Task: estimate the optB88-vdW//rev-vdW-DF2 result for an adlayer of CN on Si/Ti-terminated Ti5Si3(0001) (1.44 nm² cell) (remark: not checked against measurements; the surface itself rearranges; its magnetic state may differ from rev-vdW-DF2's; the program warned about an electronic state).
Answer: mean formation energy per adsorbate (5.6 per nm², against CH4(g), NH3(g) and H2(g)) 1.45 eV and mean formation energy per adsorbate (11.1 per nm², against CH4(g), NH3(g) and H2(g)) 2.05 eV

Q: What does LAK on r²SCAN geometries give for an O atom (neighbours Ga at 1.89 Å (which has 3 O), Zn at 2.04 Å (4 O), In at 2.13 Å (4 O), In at 2.46 Å (6 O); 2.41 Å from the defect) at an O vacancy (charge +1; the missing O was bonded to 1 In, 1 Ga and 1 Zn; nearest metals Ga at 1.8 Å, Zn at 1.9 Å, In at 2.4 Å, Zn at 3.3 Å and Zn at 3.4 Å) in amorphous indium gallium zinc oxide with an atomic ratio of In:Ga:Zn = 2:1:2 (remark: not checked against measurements; a learned potential made the glass; this form is never the stable one in HSE06)?
A: The isotropic ¹⁷O hyperfine coupling is -38.6 MHz, the principal ¹⁷O hyperfine value (smallest in size) is -26.8 MHz, the principal ¹⁷O hyperfine value (middle in size) is -27.2 MHz and the principal ¹⁷O hyperfine value (largest in size) is -61.9 MHz.

Task: estimate the transition-state theory on HSE06-D3(BJ)//r²SCAN+rVV10 result for bis(ethylcyclopentadienyl)ruthenium adsorbed on a full inhibitor layer of 1,2,4-triazole (bound by triazole + OH* → C2H2N3* + H2O; 3.4 per nm²), less one molecule per cell, on amorphous SiO2 surface with an OH density of 4.1 nm⁻² (1.45 nm² cell, gas at 10 Pa) (remark: not checked against measurements; one patch of a glass that a learned potential made; the slab has a lower form; with estimated vibrations).
Answer: log10 of the equilibrium fractional coverage by the intact molecule, ignoring reactions (250 °C) -5.7

Q: What does optB86b-vdW give for a bilayer of H-WSTe (Te-W-S from the bottom) on WSe2 sliding from AbA BcB to AbA CaC stacking (sites lettered from the bottom, anions in capitals, strained to a common lattice) (remark: not checked against measurements)?
A: The lattice constant is 3.320 Å, the change in the electrostatic potential step (vacuum above minus below) is 71.1 mV and the switchable 2D polarization (half the magnitude of the change in the vertical dipole per area) is 0.315 pC/m.

Task: estimate the harmonic transition-state theory on r²SCAN+rVV10//rev-vdW-DF2 result for the reaction Ta(N(CH3)2)4(NH)* → Ta(HN(CH3)2)(N(CH3)2)3N* on N-terminated ε-TaN(10-11) (remark: the same calculation in rev-vdW-DF2 missed its lab check on barriers).
Answer: log10 of the forward rate constant in s⁻¹ (200 °C) 5.9, log10 of the forward rate constant in s⁻¹ (300 °C) 7.1, log10 of the forward rate constant in s⁻¹ (400 °C) 8.0 and log10 of the backward rate constant in s⁻¹ (300 °C) 6.2

Task: estimate the PBEsol (partly with r²SCAN force constants) + T-matrix and Boltzmann transport result for a vacancy on Sn's site in rutile stannic oxide (charge -4, no free-carrier scattering, 1e20 defects/cm³) (remark: the same calculation in r2SCAN missed its lab check on dopants that give free carriers; the defect's scattering is probably a little low; the change in the bonds probably reaches beyond the atoms calculated; a lower structure may have been missed; this charge state may not be the stable one).
Answer: lattice thermal conductivity at 300 K (perpendicular to c) 17.8 W/(m K) and lattice thermal conductivity at 300 K (along c) 24.3 W/(m K)

Task: estimate the r²SCAN result for a free-standing 1.19 nm thick (101) film of molybdenum disilicide (MoSi2) in I4/mmm, no. 139 (12 atomic layers, both faces Si-terminated and cut 0.99 Å above the next Mo layer, 300 K, current along [1-1-1]) (remark: not checked against measurements).
Answer: ballistic conductance per width 6.24 G₀/nm, ballistic conductance per cross-sectional area 0.408 ×10¹⁵ S/m², ratio to the bulk's ballistic conductance per area 3.01 and ratio to the bulk's conductivity (at the same constant relaxation time) 1.69

Q: What does RPBE + transition-state theory with an assumed prefactor give for the zirconium adatom on the aluminum/zirconium-terminated (100) face of L1_2-ordered Al3Zr (ideal cut, lowest-energy termination) (remark: the same calculation in r2SCAN missed its lab check on pure metals' adatoms; no saddle was resolved above the path's highest minimum; the saddle point is unconfirmed; uses lower magnetic states in which it wasn't relaxed)?
A: The log10 of the defect's own diffusion coefficient in cm²/s at 300 °C is -8.3, the log10 of the surface mass-transport diffusivity δD in cm³/s at 100 °C (stoichiometric crystal) is -53.0, the log10 of the surface mass-transport diffusivity δD in cm³/s at 300 °C (stoichiometric crystal) is -37.7 and the log10 of the surface mass-transport diffusivity δD in cm³/s at 400 °C (stoichiometric crystal) is -33.5.

Task: estimate the r²SCAN+rVV10 result for molybdenum cluster (n = 3) on a monolayer WS2 support (lowest flat-lying form) (remark: the flat form isn't level).
Answer: shortest Mo-Mo distance within the cluster 2.07 Å, shortest distance to a surface S atom 2.31 Å, net Bader charge on the cluster 1.26 e, net Hirshfeld spin moment on the cluster 1.4 μB and adhesion energy against the free cluster frozen in this shape (positive if bound) 2.92 eV

Task: estimate the DD-PBE0 on HSE06 geometries result for the Co interstitial (Co_i) in monoclinic hafnia in P21/c, no. 14 (charge +2, spin 1/2, about Ci symmetry, nucleus: Hf with 7 O at 2.02 to 2.27 Å, 3.29 Å from the atom with the most spin, mean of 2 alike) (remark: hardly checked against measurements for such a metal; the isotropic part lacks core polarization).
Answer: isotropic ¹⁷⁷Hf hyperfine coupling a 2.18 MHz and axial ¹⁷⁷Hf hyperfine coupling b (A∥ = a + 2b) 0.17 MHz

Task: estimate the HSE06 on r²SCAN+rVV10 geometries result for rock-salt Al0.75Sc0.25N with 18.8% of the cations replaced by Mg and 6.25% of the N atoms removed for charge neutrality (stress-free, one quasi-random Al27Sc12Mg9N45 cell) (remark: this method missed its lab check).
Answer: theoretical band gap (counting any defect levels) 2.05 eV

Q: What does r²SCAN+rVV10 on rescaled rev-vdW-DF2 geometries give for interstitial B in the subsurface of Si-terminated C54-TiSi2(111) (axes a < b < c, 1.5 B atoms/nm², most stable site up to 2.15 Å deep) (remark: the same calculation in rev-vdW-DF2 missed its lab check on pure metals; the clean surface is partly reconstructed)?
A: The absorption energy (B taken from gaseous BH3 minus 3/2 H2, negative if exothermic) is -0.50 eV and the energy relative to B on the surface is 0.11 eV.

Task: estimate the rev-vdW-DF2 result for the reaction Ta((CH3)3CN)(N(CH3)2)3* → Ta((CH3)3CN)(CH3NCH2)(N(CH3)2)2* + H* on Al-terminated Al3Ta(110) (remark: this method puts whole depositions too far uphill).
Answer: reaction energy (each species adsorbed separately) 0.06 eV

Task: estimate the transition-state theory on optB88-vdW//r²SCAN+rVV10 result for HfI4 adsorbed on a full inhibitor layer of acetic acid (bound by AcOH → C2H3O2* + ½ H2; 7.6 per nm²) on clean Ru(0001) (1.57 nm² cell) (remark: not checked against measurements; with estimated vibrations).
Answer: log10 of the rate constant of molecular desorption in s⁻¹ (150 °C) 11.7 and log10 of the rate constant of molecular desorption in s⁻¹ (250 °C) 12.9

Q: What does PBEsol give for polar orthorhombic (Pca21) HfO2 with Si on 6.25% of the cation sites ((001) film at +1% biaxial strain, one quasi-random Hf30Si2O64 cell, single domain, axis 1 the long one and 3 along the polarization as counted from fluorite) (remark: not checked against measurements; the polar phase is strongly distorted)?
A: The piezoelectric constant d33,f of a clamped film (along its normal) is -5.16 pm/V.

Q: What does B3LYP-D4/C-PCM give for NH3-assisted hydrolysis of the Si–N bond in the silicon nitride cluster model Si(OH)3-N(SiH3)2 in aqueous solution (3 further explicit waters, etchant at 1 mol/L, associative path) (remark: this method missed its lab check; ωB97M-V's Si-N barriers are far below those from measured etch rates)?
A: The Gibbs energy rise at 25 °C (between the two points that set ωB97M-V's barrier) is 85.8 kJ/mol.